Computed values

[DFT-r2SCAN] In₂Sn₅ (space group Immm, orthorhombic), (100) slab, 6.7 Å thick film: work function Φ = 4.14 eV
[optB88-vdW] HfIr₂Sc₂ (space group P-3m1, trigonal), (11-20) slab, 8.9 Å thick film: electronic density of states near the Fermi level (within about 0.2 eV) = 0.845 states/eV per atom
[SevenNet-l3i5 (machine-learned potential)] Bi₂Sb₂Se₃Te₃ (space group C2/m, monoclinic), neutral Bi on the Se site (Bi_Se) (6-fold site), 30-atom cell, μ_i = μ_i(pure element) (remark: doubtful: it includes the strain energy of another functional's geometry): E_form = 1.31 eV
[DFT-r2SCAN] UO2 (space group Fm-3m), neutral U vacancy, 24-atom cell, O-rich: E_form = -8.52 eV
[DFT-HSE06] C₂N₃V₂W₃ (space group P3m1, trigonal), Mo on the W site (Mo_W) (site 3 of 3), 1 of 12 replaced: electronic density of states near the Fermi level (within about 0.4 eV) = 0.151 states/eV per atom
[DFT-PBEsol] As₂BeGe (space group I-42d, tetragonal), (110) slab, 11.4 Å thick film: computed E_g^dir = 0.934 eV
[DFT-r2SCAN] FeAuSb4 (space group P21/c), (010) surface, 9.6 Å film (remark: doubtful: it includes the strain energy of another functional's geometry): E_surf = 0.67 J/m²
[MACE-MPA-0 (machine-learned potential)] Zr2FePtSb2 (space group I-42d): G_VRH = 59.33 GPa, E_Hill = 157.3 GPa, C11 = 229.7 GPa, C12 = 115.1 GPa, C13 = 107.9 GPa, C33 = 235.0 GPa
[DFT-PBEsol] Fe₄MnSc (space group F-43m, cubic), Mo on the Fe site (Mo_Fe), Mo doping level: 3.12%: electronic density of states near the Fermi level (within about 0.4 eV) = 1.006 states/eV per atom, DOS spin polarization near E_F = 25.01 %, total spin moment m_s of the cell = 73.63 μB, highest spin moment of any atom = 3.251 μB
[DFT-PBEsol] AgAs₂CuO₄ (space group P1, triclinic): electron effective mass = 1.39 mₑ
[DFT-PBEsol] AgAlSeTe (space group I2₁2₁2₁, orthorhombic): mean atomic volume = 26.9 Å³/atom
[vdW-DF3-opt2] P₂Sr (space group P2₁/c, monoclinic), (001) slab, 11.9 Å thick film (remark: doubtful: it includes the strain energy of another functional's geometry): E_surf = 0.84 J/m²
[optB88-vdW] AsC₂SbTa₄ (space group P-6m2, hexagonal), Ge on the As site (Ge_As), 1 of 4 replaced (remark: doubtful: it includes the strain energy of another functional's geometry): substitution energy E_sub = 0.48 eV
[r2SCAN+D3(BJ)] GeS₂ (space group P4₂/nmc, tetragonal), Li on the Ge site (Li_Ge), 1 of 8 replaced: reflectance (589 nm) = 17.00 %, refractive index at a wavelength of 589 nm = 2.384, refractive index at a wavelength of 193 nm = 1.915
[DFT-r2SCAN] CuInNbRh (space group F-43m, cubic) (remark: doubtful: the gap is so narrow that the bands may be crossed or inverted): computed E_g^dir = 0.842 eV
[DFT-r2SCAN] Li2AcBS4 (space group I-42m), (100) surface, 15.8 Å film: E_vac − E_VBM = 6.21 eV